{"compound": "ScInO3", "space_group": "R3c", "method": "MACE-MPA-0+D3(BJ) (machine-learned potential)", "softest optical mode frequency at q = 0 (negative if unstable) [cm⁻¹]": 139.8}
{"compound": "La2SSe2", "space_group": "P-6m2", "method": "PET-MAD-S 1.6 (machine-learned potential)", "softest optical mode frequency at q = 0 (negative if unstable) [cm⁻¹]": -67.00}
{"compound": "HfWO4", "space_group": "P21/c", "method": "PET-OMat-S (machine-learned potential)", "softest optical mode frequency at q = 0 (negative if unstable) [cm⁻¹]": 93.77}
{"compound": "CuZnSe2", "space_group": "R3m", "method": "SevenNet-0 (machine-learned potential)", "softest optical mode frequency at q = 0 (negative if unstable) [cm⁻¹]": 49.13}